{"compound": "rhombohedral HfSeS", "space_group": "R3m, No. 160", "method": "r2SCAN with the gap of HSE06, with independent particles", "maximum principal long-wavelength index of refraction": 3.12, "oscillator energy in the single-oscillator model of refractive index dispersion [eV]": 3.9}
{"compound": "scheelite-type calcium molybdate", "space_group": "I4₁/a, No. 88", "method": "r2SCAN with the gap of HSE06, with independent particles", "maximum principal long-wavelength index of refraction": 2.04, "oscillator energy in the single-oscillator model of refractive index dispersion [eV]": 8.8}
{"compound": "rhombohedral B₈AsP", "space_group": "R3m, No. 160", "method": "r2SCAN+rVV10 with the gap of HSE06, with independent particles", "maximum principal long-wavelength index of refraction": 2.77, "oscillator energy in the single-oscillator model of refractive index dispersion [eV]": 6.9}
{"compound": "triclinic Ca₂Bi₂O₅", "space_group": "P1̄, No. 2", "method": "r2SCAN with the gap of HSE06, with independent particles", "maximum principal long-wavelength index of refraction": 2.15, "oscillator energy in the single-oscillator model of refractive index dispersion [eV]": 7.0}
{"compound": "LiZnSi3N5", "space_group": "P21", "method": "r2SCAN with the gap of HSE06, with independent particles", "maximum principal long-wavelength index of refraction": 2.04, "oscillator energy in the single-oscillator model of refractive index dispersion [eV]": 10.4}
{"compound": "orthorhombic Sn₂Ge₃SiO₁₂", "space_group": "Cmm2, No. 35", "method": "r2SCAN with the gap of HSE06, with independent particles", "maximum principal long-wavelength index of refraction": 1.95, "oscillator energy in the single-oscillator model of refractive index dispersion [eV]": 11.4}
{"compound": "chalcopyrite BeCN₂", "space_group": "I4̄2d, No. 122", "method": "r2SCAN with the gap of HSE06, with independent particles", "maximum principal long-wavelength index of refraction": 2.10, "oscillator energy in the single-oscillator model of refractive index dispersion [eV]": 12.7}
{"compound": "triclinic Be₂Ga₄Sn₂GeO₁₄", "space_group": "P1, No. 1", "method": "r2SCAN with the gap of HSE06, with independent particles", "maximum principal long-wavelength index of refraction": 1.89, "oscillator energy in the single-oscillator model of refractive index dispersion [eV]": 11.1}